Relaxed structures from a DFT study of Cr on Ga's site in GaSb (F-43m)

They can include metastable forms and reference structures, such as a clean host or a free molecule. Learned potentials proposed many of the starting structures, and made any amorphous part.

A periodic cell (CrGa127Sb128, net moment 3 μB), relaxed in HSE06:
256
Lattice="-12.2812 12.2812 12.2812 12.2812 -12.2812 12.2812 12.2812 12.2812 -12.2812" pbc="T T T"
Sb 10.745 10.745 -10.747
Ga 9.212 9.213 -9.207
Sb 10.746 7.673 -7.676
Sb 13.813 10.736 -7.683
Sb 7.679 10.75 -7.672
Ga 9.21 6.14 -6.14
Ga 15.352 6.139 -6.14
Ga 6.142 9.214 -6.14
Ga 12.281 9.206 -6.141
Ga 9.218 12.283 -6.14
Ga 6.142 15.351 -6.141
Sb 4.605 4.608 -4.606
Sb 10.746 4.605 -4.607
Sb 16.886 4.604 -4.603
Sb 7.678 7.679 -4.606
Sb 13.817 7.674 -4.605
Sb 4.604 10.748 -4.606
Sb 10.757 10.751 -4.605
Sb 7.68 13.816 -4.606
Ga 3.071 3.071 -3.072
Ga 9.209 3.071 -3.072
Ga 15.35 3.069 -3.068
Ga 6.142 6.144 -3.072
Ga 12.28 6.139 -3.07
Ga 9.216 9.215 -3.072
Ga 6.141 12.281 -3.071
Ga 6.143 18.407 -3.085
Sb 4.602 19.934 -1.558
Sb 16.886 1.537 -1.532
Sb 1.536 4.606 -1.537
Sb 7.673 4.605 -1.538
Sb 13.813 4.605 -1.533
Sb 4.604 7.677 -1.537
Sb 10.745 7.675 -1.535
Sb 16.885 7.673 -1.534
Sb 7.678 10.745 -1.535
Sb 4.604 13.816 -1.538
Ga 15.349 0.005 0.004
Ga 21.493 0.004 0.002
Ga 6.141 3.065 -0.003
Ga 12.275 3.068 0.002
Ga 18.423 3.071 0.003
Ga 3.072 6.139 -0.001
Ga 9.207 6.138 0
Ga 15.348 6.139 0.003
Ga 0 9.21 0
Ga 6.137 9.21 0
Ga 12.281 9.211 -0.001
Ga 3.067 12.282 -0.004
Ga 9.216 12.282 -0.005
Ga 6.142 15.35 -0.004
Ga 3.068 18.415 -0.005
Ga -0.001 21.491 -0.001
Sb 1.533 1.528 1.526
Sb 7.674 1.52 1.524
Sb 13.811 1.537 1.538
Sb 19.96 1.539 1.539
Sb -1.524 4.606 1.54
Sb 4.605 4.598 1.534
Sb 10.735 4.601 1.537
Sb 16.885 4.605 1.537
Sb 1.539 7.674 1.536
Sb 7.673 7.673 1.537
Sb 13.81 7.673 1.537
Sb 4.604 10.747 1.533
Sb 10.745 10.745 1.534
Sb 1.531 13.816 1.532
Sb 7.678 13.816 1.53
Sb -1.536 16.885 1.539
Sb 4.605 16.883 1.531
Sb 1.53 19.948 1.53
Sb 16.883 -1.513 1.558
Ga 6.136 -0.079 2.991
Ga 15.349 -3.066 3.076
Ga 0.001 -0.003 3.068
Ga 12.275 0 3.07
Ga 18.424 0.013 3.084
Ga 3.087 3.039 3.067
Ga -3.063 3.071 3.072
Ga 9.189 3.065 3.074
Ga 15.347 3.072 3.072
Ga 0.023 6.13 3.08
Ga 6.134 6.134 3.075
Ga 12.269 6.137 3.073
Ga -3.065 9.206 3.071
Ga 3.072 9.211 3.071
Ga 9.207 9.21 3.071
Ga 15.348 9.207 3.071
Ga -0.001 12.281 3.069
Ga 6.142 12.282 3.066
Ga 12.28 12.279 3.071
Ga -3.072 15.349 3.071
Ga 3.069 15.351 3.067
Ga 0 18.418 3.072
Ga 6.139 18.419 3.067
Ga 3.067 21.48 3.063
Sb 4.654 1.449 4.521
Sb 16.886 -4.603 4.608
Sb 7.673 -1.546 4.59
Sb 13.811 -1.533 4.608
Sb -1.526 1.537 4.607
Sb 10.736 1.533 4.603
Sb 16.883 1.541 4.612
Sb -4.602 4.605 4.605
Sb 1.571 4.594 4.616
Sb 7.659 4.588 4.621
Sb 13.808 4.604 4.606
Sb -1.524 7.669 4.604
Sb 4.605 7.676 4.612
Sb 10.735 7.673 4.609
Sb 16.885 7.673 4.605
Sb -4.603 10.741 4.605
Sb 1.536 10.747 4.604
Sb 7.673 10.748 4.605
Sb 13.813 10.743 4.605
Sb -1.536 13.815 4.606
Sb 4.605 13.816 4.602
Sb -4.607 16.886 4.606
Sb 1.536 16.885 4.606
Sb 7.674 16.885 4.605
Sb 4.605 19.953 4.603
Ga 9.209 -6.143 6.142
Ga 15.35 -6.138 6.14
Ga 6.141 -3.073 6.136
Ga 12.275 -3.069 6.139
Ga 3.087 -0.004 6.109
Ga 9.188 0.004 6.135
Ga 15.347 0.002 6.142
Ga 0.016 3.07 6.14
Cr 6.021 3.071 6.139
Ga 12.268 3.07 6.14
Ga -3.063 6.138 6.139
Ga 9.189 6.135 6.144
Ga 15.347 6.138 6.138
Ga -6.14 9.207 6.139
Ga 0 9.214 6.14
Ga 6.141 9.212 6.144
Ga 12.275 9.208 6.141
Ga -3.071 12.281 6.14
Ga 3.071 12.282 6.139
Ga 9.209 12.282 6.139
Ga 0 15.351 6.14
Ga 6.138 15.351 6.14
Ga 3.087 6.143 6.171
Sb 10.746 -7.677 7.676
Sb 7.673 -4.608 7.675
Sb 13.813 -4.603 7.675
Sb 4.605 -1.537 7.668
Sb 10.735 -1.533 7.671
Sb 1.571 1.545 7.665
Sb 13.808 1.536 7.674
Sb 7.657 1.551 7.658
Sb -1.526 4.603 7.673
Sb 10.736 4.607 7.677
Sb 16.883 4.598 7.669
Sb -4.602 7.67 7.671
Sb 1.532 7.684 7.682
Sb 7.673 7.686 7.69
Sb 13.811 7.672 7.672
Sb -1.535 10.747 7.675
Sb 4.605 10.749 7.677
Sb 10.745 10.75 7.674
Sb -4.607 13.816 7.675
Sb 1.536 13.817 7.674
Sb 7.674 13.816 7.675
Sb 4.653 4.69 7.761
Ga 9.21 -9.211 9.21
Ga 6.142 -6.143 9.214
Ga 12.28 -6.14 9.21
Ga 3.072 -3.071 9.209
Ga 9.207 -3.071 9.208
Ga 15.348 -3.068 9.209
Ga 0.023 0.01 9.2
Ga 6.133 0.005 9.204
Ga 12.269 0.003 9.207
Ga -3.063 3.069 9.208
Ga 3.087 3.1 9.214
Ga 9.188 3.075 9.205
Ga 15.347 3.067 9.208
Ga 0.001 6.142 9.213
Ga 12.275 6.14 9.21
Ga -3.069 9.208 9.206
Ga 3.067 9.221 9.217
Ga 9.213 9.219 9.214
Ga 15.349 9.206 9.205
Ga -6.142 12.278 9.208
Ga 0 12.284 9.208
Ga 6.139 12.283 9.213
Ga 6.135 6.219 9.289
Sb 10.746 -10.746 10.744
Sb 7.678 -7.677 10.75
Sb 10.745 -4.605 10.746
Sb 1.539 -1.535 10.745
Sb 7.673 -1.533 10.743
Sb 13.81 -1.533 10.743
Sb -1.524 1.534 10.74
Sb 4.605 1.542 10.746
Sb 10.734 1.539 10.743
Sb -4.602 4.601 10.741
Sb 13.811 4.602 10.742
Sb -1.536 7.676 10.746
Sb 10.743 7.677 10.747
Sb -4.605 10.739 10.738
Sb 13.812 10.741 10.737
Sb 1.531 10.754 10.75
Sb -7.676 13.814 10.742
Sb -1.536 13.817 10.741
Sb 1.532 4.611 10.755
Sb 7.673 4.619 10.756
Sb 4.594 7.73 10.8
Sb 7.676 10.753 10.752
Ga -6.138 9.176 12.246
Ga 12.281 -9.211 12.277
Ga 9.216 -6.142 12.285
Ga 6.137 -3.071 12.28
Ga 3.072 0.001 12.281
Ga 9.206 0.001 12.28
Ga 0 3.069 12.285
Ga 6.141 3.074 12.283
Ga 12.275 3.071 12.278
Ga -3.069 6.136 12.278
Ga 3.067 6.147 12.292
Ga 9.213 6.144 12.29
Ga -0.001 9.211 12.282
Ga 6.143 9.245 12.315
Ga -9.214 12.274 12.27
Ga -3.068 12.277 12.272
Sb 7.678 -4.606 13.815
Sb 4.604 -1.537 13.817
Sb 10.745 -1.536 13.815
Sb 1.535 1.534 13.817
Sb 7.673 1.534 13.818
Sb -1.535 4.604 13.818
Sb 4.605 4.607 13.819
Sb -4.605 7.668 13.81
Sb 1.53 7.679 13.824
Sb 7.676 7.681 13.823
Sb -7.687 10.691 13.761
Sb -1.538 10.744 13.814
Ga -3.068 9.201 15.347
Ga 6.141 -6.142 15.351
Ga 6.142 -0.004 15.353
Ga -3.071 3.069 15.351
Ga 3.071 3.069 15.352
Ga 0 6.138 15.354
Ga 6.139 6.143 15.353
Sb -1.536 1.535 16.886
Sb 4.605 1.532 16.886
Sb 1.536 4.604 16.887
Sb -1.536 7.671 16.887
Ga 3.069 -0.003 18.421
Ga 0 3.07 18.421
Ga 6.138 3.07 18.421
Sb 4.605 -1.539 19.954
Sb 1.536 1.536 19.955
Ga 0 0.001 21.488

A periodic cell (CrGa127Sb128, charge -1, net moment 4 μB), relaxed in HSE06:
256
Lattice="-12.2812 12.2812 12.2812 12.2812 -12.2812 12.2812 12.2812 12.2812 -12.2812" pbc="T T T"
Ga 12.274 12.281 -9.21
Sb 13.809 10.742 -7.677
Ga 9.196 12.282 -6.155
Ga 12.27 9.2 -6.148
Sb 4.606 4.598 -4.599
Sb 16.887 4.606 -4.606
Sb 7.673 7.657 -4.614
Sb 13.811 7.671 -4.613
Sb 10.723 10.74 -4.628
Sb 7.672 13.821 -4.611
Ga 3.062 3.073 -3.062
Ga 15.353 3.073 -3.067
Ga 6.135 6.135 -3.068
Ga 12.276 6.136 -3.075
Ga 3.072 9.208 -3.072
Ga 9.202 9.2 -3.081
Ga 15.344 9.208 -3.078
Ga 6.14 12.281 -3.077
Ga 12.249 12.28 -3.101
Sb 13.769 10.74 -1.582
Sb 4.603 1.534 -1.533
Sb 10.751 1.536 -1.53
Sb 16.889 1.54 -1.528
Sb 23.004 1.541 -1.512
Sb 1.53 4.61 -1.527
Sb 7.674 4.603 -1.532
Sb 13.817 4.61 -1.534
Sb 4.605 7.675 -1.533
Sb 10.738 7.671 -1.54
Sb 1.54 10.745 -1.54
Sb 7.673 10.742 -1.542
Sb 4.607 13.82 -1.542
Sb 10.741 13.817 -1.54
Sb 1.542 16.891 -1.54
Sb 1.529 23.026 -1.53
Ga 3.064 0.003 0.002
Ga 9.216 -0.003 0.002
Ga 15.366 0 0.015
Ga 21.477 -0.001 0.015
Ga 6.139 3.067 0.001
Ga 12.283 3.073 0.002
Ga 18.419 3.084 0.005
Ga 3.069 6.142 0.005
Ga 9.206 6.139 0
Ga 15.349 6.154 -0.002
Ga 0.001 9.217 0.005
Ga 6.139 9.212 -0.001
Ga 12.273 9.208 -0.007
Ga 3.071 12.284 -0.005
Ga 9.209 12.278 -0.005
Ga 0.008 15.354 -0.007
Ga 6.141 15.35 0
Ga 3.074 18.423 0
Ga -0.003 21.489 0.002
Sb 4.603 -1.533 1.535
Sb 10.753 -1.539 1.538
Sb 16.893 -1.543 1.543
Sb 23.02 -1.54 1.539
Sb 1.528 1.538 1.538
Sb 7.677 1.533 1.535
Sb 13.822 1.54 1.539
Sb 19.95 1.543 1.543
Sb 4.605 4.604 1.537
Sb 10.744 4.606 1.536
Sb 16.889 4.625 1.538
Sb 1.537 7.678 1.537
Sb 7.674 7.677 1.536
Sb 13.81 7.683 1.537
Sb 4.605 10.748 1.534
Sb 10.744 10.747 1.533
Sb 1.536 13.815 1.533
Sb 7.676 13.814 1.534
Sb -1.529 16.879 1.536
Sb 4.606 16.885 1.536
Sb 1.536 19.956 1.536
Ga 3.069 -3.069 3.07
Ga 9.212 -3.069 3.072
Ga 6.14 0 3.071
Ga 12.288 0 3.071
Ga 18.421 0 3.071
Ga 3.069 3.069 3.072
Ga 9.212 3.069 3.07
Ga 15.356 3.084 3.069
Ga 0.001 6.146 3.076
Ga 6.14 6.14 3.071
Ga 12.279 6.146 3.065
Ga 3.07 9.214 3.072
Ga 9.21 9.214 3.069
Ga -3.078 9.254 3.113
Ga -0.003 12.281 3.071
Ga 6.14 12.281 3.071
Ga 3.07 15.348 3.069
Ga 9.21 15.348 3.072
Ga 0.001 18.416 3.065
Sb 4.605 -4.604 4.605
Sb 10.744 -4.606 4.606
Sb 7.677 -1.533 4.606
Sb 13.822 -1.54 4.603
Sb 19.95 -1.543 4.599
Sb -1.542 1.54 4.603
Sb 4.603 1.533 4.606
Sb 10.753 1.538 4.604
Sb 16.893 1.543 4.599
Sb 1.536 4.606 4.605
Sb 7.675 4.604 4.605
Sb 13.825 4.623 4.603
Sb -1.529 7.683 4.605
Sb 4.606 7.677 4.606
Sb 10.743 7.678 4.605
Sb 1.536 10.747 4.608
Sb 7.676 10.748 4.608
Sb -1.534 13.813 4.611
Sb 4.605 13.814 4.608
Sb 10.744 13.815 4.608
Sb 1.537 16.884 4.605
Sb 7.674 16.885 4.606
Sb -1.545 19.939 4.603
Sb -4.547 10.81 4.664
Ga 9.206 -6.139 6.142
Ga 6.139 -3.067 6.141
Ga 12.283 -3.073 6.139
Ga 18.419 -3.084 6.136
Ga 3.064 -0.003 6.14
Ga 9.216 0.003 6.14
Ga 15.366 -0.001 6.127
Ga -0.003 3.073 6.139
Ga 6.142 3.067 6.141
Ga 12.292 3.08 6.133
Ga 18.424 3.084 6.136
Ga 3.074 6.139 6.141
Ga 9.211 6.142 6.137
Ga -3.068 6.154 6.144
Ga 15.368 6.176 6.124
Ga 0.008 9.208 6.149
Ga 6.141 9.212 6.142
Ga 12.279 9.217 6.137
Ga -6.099 9.254 6.134
Ga 3.071 12.278 6.147
Ga 9.209 12.284 6.147
Ga 0.001 15.345 6.137
Ga 6.139 15.35 6.142
Ga -3.087 18.386 6.124
Ga 3.069 18.42 6.137
Ga -3.011 12.267 6.201
Sb 10.738 -7.671 7.681
Sb 7.674 -4.603 7.674
Sb 13.817 -4.61 7.676
Sb 4.603 -1.534 7.675
Sb 10.751 -1.536 7.671
Sb 16.889 -1.54 7.67
Sb 1.529 1.536 7.671
Sb 7.678 1.534 7.675
Sb 13.838 1.541 7.654
Sb -1.536 4.609 7.676
Sb 4.606 4.603 7.674
Sb 10.751 4.61 7.668
Sb 16.889 4.623 7.667
Sb -4.607 7.683 7.683
Sb 1.543 7.671 7.681
Sb 7.675 7.675 7.675
Sb 13.818 7.684 7.674
Sb -1.488 10.739 7.724
Sb 4.607 10.743 7.683
Sb 10.741 10.745 7.682
Sb -4.6 13.813 7.678
Sb 1.54 13.817 7.682
Sb 7.673 13.82 7.683
Sb -1.537 16.878 7.674
Ga 9.202 -9.201 9.222
Ga 6.135 -6.135 9.21
Ga 12.276 -6.136 9.216
Ga 9.206 -3.065 9.21
Ga 6.14 0 9.214
Ga 12.312 0.001 9.18
Ga -3.073 3.073 9.209
Ga 3.074 3.064 9.21
Ga 9.218 3.073 9.203
Ga 15.359 3.08 9.2
Ga -6.135 6.146 9.213
Ga 0.005 6.136 9.216
Ga 6.146 6.135 9.21
Ga 12.286 6.145 9.206
Ga -9.207 9.216 9.213
Ga -3.063 9.208 9.219
Ga 3.078 9.201 9.222
Ga 9.209 9.208 9.214
Ga -6.141 12.281 9.209
Ga 0.031 12.28 9.243
Ga 6.14 12.281 9.218
Ga 12.249 12.282 9.243
Ga -3.075 15.345 9.213
Sb 4.606 -4.598 10.74
Sb 10.744 -4.597 10.748
Sb 7.681 -1.532 10.744
Sb 4.599 1.532 10.744
Sb 10.793 1.541 10.699
Sb -4.606 4.606 10.748
Sb 1.537 4.597 10.748
Sb 7.674 4.598 10.74
Sb -7.675 7.678 10.749
Sb 10.745 7.671 10.747
Sb -4.604 10.747 10.748
Sb 7.673 -7.658 10.756
Sb -1.53 7.671 10.754
Sb 4.608 7.658 10.756
Sb 1.557 10.74 10.769
Sb 7.672 10.741 10.753
Ga 3.01 -0.014 12.222
Ga 9.27 0.014 12.222
Ga 12.27 -9.201 12.29
Ga 9.194 -6.106 12.298
Ga 6.099 -3.027 12.289
Ga 6.182 3.027 12.289
Ga -0.002 3.064 12.286
Ga -3.07 6.139 12.286
Ga 3.087 6.105 12.298
Ga 9.213 6.127 12.279
Ga -6.14 9.214 12.282
Ga 0.011 9.2 12.29
Ga 6.142 9.197 12.287
Sb 10.736 -7.658 13.82
Sb 7.665 -4.553 13.827
Sb 4.547 -1.47 13.759
Sb 10.748 -1.532 13.811
Sb 1.533 1.532 13.811
Sb 7.733 1.47 13.758
Sb -1.538 4.603 13.818
Sb 4.615 4.553 13.827
Sb -4.606 7.677 13.818
Sb 1.544 7.658 13.82
Sb 7.673 7.656 13.819
Ga 3.077 -3.027 15.31
Ga 9.203 3.027 15.31
Ga 9.206 9.197 15.35
Ga 9.206 -9.198 15.354
Ga 6.14 -6.106 15.352
Ga 0.002 0 15.352
Cr 6.141 0 15.352
Ga 3.077 3.027 15.394
Ga -6.141 6.14 15.352
Ga -0.002 6.135 15.357
Ga 6.14 6.106 15.352
Ga 3.075 9.197 15.354
Sb 7.673 -7.656 16.884
Sb 4.615 -4.553 16.877
Sb 1.533 -1.532 16.893
Sb 4.547 1.47 16.945
Sb 1.529 4.598 16.886
Sb 7.665 4.552 16.877
Sb 4.608 7.656 16.884
Ga 6.098 3.026 18.415
Ga -0.008 3.073 18.43
Ga 3.068 6.126 18.425
Ga 3.01 0.014 18.482
Sb 4.6 -1.532 19.959
Sb 1.487 1.541 20.005

A periodic cell (CrGa127Sb128, charge -1, net moment 4 μB), relaxed in DD-r2SCAN (6.5% exact exchange):
256
Lattice="-12.2438 12.2438 12.2438 12.2438 -12.2438 12.2438 12.2438 12.2438 -12.2438" pbc="T T T"
Ga 12.237 12.243 -9.183
Sb 13.767 10.71 -7.654
Ga 12.232 9.173 -6.13
Ga 9.168 12.244 -6.136
Sb 4.591 4.584 -4.585
Sb 16.835 4.592 -4.593
Sb 7.649 7.635 -4.6
Sb 13.769 7.647 -4.599
Sb 10.69 10.707 -4.613
Sb 7.649 13.779 -4.597
Ga 3.053 3.064 -3.053
Ga 15.306 3.063 -3.058
Ga 6.116 6.117 -3.059
Ga 12.238 6.117 -3.066
Ga 3.062 9.18 -3.063
Ga 9.174 9.173 -3.071
Ga 15.296 9.179 -3.068
Ga 6.121 12.243 -3.067
Ga 12.212 12.242 -3.091
Sb 13.727 10.706 -1.576
Sb 4.589 1.529 -1.529
Sb 10.718 1.531 -1.526
Sb 16.838 1.535 -1.524
Sb 22.934 1.536 -1.508
Sb 1.525 4.596 -1.523
Sb 7.65 4.589 -1.528
Sb 13.774 4.595 -1.53
Sb 10.705 7.647 -1.535
Sb 4.591 7.652 -1.529
Sb 1.534 10.713 -1.536
Sb 7.65 10.71 -1.537
Sb 4.593 13.777 -1.537
Sb 10.708 13.774 -1.536
Sb 1.538 16.84 -1.535
Sb 1.524 22.956 -1.526
Ga 3.055 0.003 0.001
Ga 15.319 0 0.015
Ga 21.412 -0.001 0.015
Ga 6.12 3.058 0
Ga 12.245 3.063 0.002
Ga 18.363 3.074 0.005
Ga 3.06 6.123 0.004
Ga 9.178 6.12 -0.001
Ga 15.302 6.135 -0.002
Ga 0 9.189 0.005
Ga 6.12 9.184 -0.001
Ga 12.236 9.179 -0.007
Ga 3.061 12.247 -0.005
Ga 9.181 12.24 -0.005
Ga 0.007 15.308 -0.007
Ga 6.122 15.303 -0.001
Ga 3.065 18.367 -0.001
Ga -0.003 21.424 0.002
Sb 4.589 -1.528 1.53
Sb 10.72 -1.534 1.532
Sb 16.841 -1.539 1.538
Sb 22.95 -1.535 1.534
Sb 1.523 1.533 1.532
Sb 7.653 1.528 1.53
Sb 13.78 1.535 1.534
Sb 19.889 1.538 1.538
Sb 4.591 4.59 1.532
Sb 10.711 4.592 1.531
Sb 16.837 4.61 1.533
Sb 1.532 7.655 1.532
Sb 7.651 7.654 1.531
Sb 13.768 7.659 1.531
Sb 4.59 10.715 1.529
Sb 10.712 10.714 1.528
Sb 1.531 13.773 1.528
Sb 7.652 13.772 1.529
Sb -1.525 16.828 1.531
Sb 4.592 16.833 1.531
Sb 1.531 19.895 1.531
Ga 3.06 -3.06 3.06
Ga 9.183 -3.06 3.062
Ga 6.121 0 3.061
Ga 12.25 0 3.061
Ga 18.365 0 3.061
Ga 3.06 3.059 3.062
Ga 9.183 3.059 3.06
Ga 15.309 3.074 3.059
Ga 0.001 6.127 3.067
Ga 6.121 6.122 3.061
Ga 12.241 6.127 3.056
Ga -3.069 9.225 3.101
Ga 3.06 9.186 3.063
Ga 9.182 9.186 3.059
Ga -0.004 12.243 3.061
Ga 6.121 12.243 3.061
Ga 3.06 15.301 3.059
Ga 9.182 15.301 3.063
Ga 0.001 18.36 3.056
Sb 4.591 -4.59 4.591
Sb 10.711 -4.592 4.591
Sb 7.653 -1.528 4.592
Sb 13.78 -1.535 4.589
Sb 19.889 -1.539 4.585
Sb -1.537 1.535 4.589
Sb 4.589 1.528 4.592
Sb 10.72 1.533 4.59
Sb 16.841 1.538 4.585
Sb 1.531 4.591 4.591
Sb 7.652 4.59 4.591
Sb 13.783 4.609 4.589
Sb -1.525 7.659 4.591
Sb 4.592 7.654 4.591
Sb 10.711 7.655 4.59
Sb 1.531 10.714 4.594
Sb 7.652 10.715 4.593
Sb -4.542 10.777 4.642
Sb -1.531 13.77 4.598
Sb 4.59 13.772 4.593
Sb 10.712 13.773 4.594
Sb 1.532 16.832 4.59
Sb 7.651 16.833 4.591
Sb -1.54 19.878 4.589
Ga 9.178 -6.12 6.123
Ga 6.12 -3.058 6.122
Ga 12.245 -3.064 6.12
Ga 18.363 -3.074 6.117
Ga 3.055 -0.004 6.121
Ga 9.187 0.003 6.121
Ga 15.318 -0.001 6.108
Ga -0.003 3.063 6.12
Ga 6.123 3.058 6.122
Ga 12.254 3.071 6.114
Ga 18.367 3.074 6.117
Ga -3.059 6.135 6.124
Ga 3.065 6.12 6.123
Ga 9.183 6.124 6.118
Ga 15.32 6.155 6.106
Ga -6.083 9.225 6.115
Ga 0.007 9.179 6.13
Ga 6.122 9.184 6.123
Ga 12.242 9.189 6.118
Ga 3.061 12.24 6.127
Ga 9.181 12.247 6.127
Ga 0 15.298 6.118
Ga 6.12 15.303 6.123
Ga -3.078 18.332 6.106
Ga 3.06 18.363 6.118
Ga -3.006 12.225 6.178
Sb 10.718 -1.531 7.648
Sb 16.838 -1.535 7.647
Sb 1.524 1.53 7.648
Sb 13.796 1.536 7.63
Sb 10.718 4.596 7.645
Sb 16.838 4.609 7.644
Sb 10.705 -7.648 7.658
Sb 7.65 -4.589 7.651
Sb 13.774 -4.596 7.652
Sb 4.589 -1.53 7.652
Sb 7.654 1.529 7.652
Sb -1.532 4.595 7.652
Sb 4.592 4.589 7.651
Sb 1.538 7.647 7.658
Sb -4.592 7.659 7.659
Sb 7.651 7.652 7.651
Sb 13.776 7.661 7.651
Sb -1.485 10.706 7.699
Sb 4.593 10.71 7.659
Sb 10.708 10.713 7.658
Sb -4.586 13.77 7.653
Sb 1.534 13.774 7.658
Sb 7.65 13.777 7.659
Sb -1.533 16.826 7.651
Ga 9.174 -9.173 9.194
Ga 6.116 -6.117 9.181
Ga 12.238 -6.118 9.188
Ga 9.178 -3.055 9.182
Ga 6.121 0 9.187
Ga 12.274 0.001 9.152
Ga -3.063 3.063 9.181
Ga 3.065 3.054 9.182
Ga 9.19 3.064 9.175
Ga 15.312 3.071 9.172
Ga -6.117 6.127 9.185
Ga 0.005 6.117 9.188
Ga 6.127 6.117 9.181
Ga 12.248 6.126 9.178
Ga -9.179 9.189 9.184
Ga -3.054 9.179 9.191
Ga 3.068 9.173 9.194
Ga 9.18 9.18 9.185
Ga -6.122 12.243 9.179
Ga 0.03 12.242 9.214
Ga 6.121 12.243 9.19
Ga 12.212 12.245 9.214
Ga -3.066 15.298 9.184
Sb 7.649 -7.635 10.723
Sb 4.591 -4.585 10.708
Sb 10.711 -4.583 10.716
Sb 7.658 -1.526 10.713
Sb 4.585 1.526 10.713
Sb 10.759 1.537 10.667
Sb -4.592 4.591 10.715
Sb 1.532 4.582 10.716
Sb 7.651 4.584 10.708
Sb -1.526 7.647 10.721
Sb 4.594 7.635 10.723
Sb 10.712 7.648 10.714
Sb -7.652 7.655 10.715
Sb -4.59 10.714 10.714
Sb 1.552 10.707 10.736
Sb 7.649 10.708 10.72
Ga 3.005 -0.019 12.189
Ga 9.238 0.018 12.189
Ga -0.002 3.054 12.248
Ga -3.061 6.12 12.248
Ga 9.185 6.108 12.242
Ga -6.121 9.186 12.244
Ga 6.124 9.17 12.249
Ga -3.056 12.24 12.245
Ga 12.232 -9.173 12.252
Ga 9.166 -6.089 12.26
Ga 6.082 -3.019 12.251
Ga 6.161 3.018 12.251
Ga 3.076 6.088 12.26
Ga 0.01 9.173 12.252
Sb 4.541 -1.466 13.724
Sb 7.702 1.466 13.724
Sb 10.704 -7.635 13.777
Sb 7.642 -4.541 13.784
Sb 10.713 -1.526 13.769
Sb 1.529 1.526 13.769
Sb 4.601 4.54 13.784
Sb -1.533 4.589 13.776
Sb 1.539 7.635 13.777
Sb 7.649 7.633 13.777
Sb -4.592 7.654 13.776
Ga 9.178 -9.17 15.307
Ga 6.121 -6.089 15.305
Ga 3.068 -3.019 15.265
Ga 0.003 0 15.305
Cr 6.121 0 15.305
Ga 3.068 3.018 15.345
Ga 9.175 3.018 15.265
Ga -6.122 6.122 15.305
Ga -0.003 6.117 15.311
Ga 6.121 6.088 15.305
Ga 3.065 9.17 15.307
Ga 9.178 9.17 15.303
Sb 7.649 -7.634 16.833
Sb 4.601 -4.541 16.826
Sb 1.529 -1.526 16.841
Sb 7.642 4.54 16.826
Sb 1.524 4.584 16.835
Sb 4.593 7.633 16.833
Sb 4.54 1.466 16.886
Ga 3.005 0.018 18.421
Ga 6.082 3.018 18.358
Ga -0.008 3.064 18.374
Ga 3.058 6.108 18.368
Sb 4.585 -1.526 19.897
Sb 1.484 1.537 19.943
